{"compound": "Bi2CuLi5", "space_group": "P-4m2, No. 115", "method": "r2SCAN meta-GGA", "volume [Å3/atom]": 18}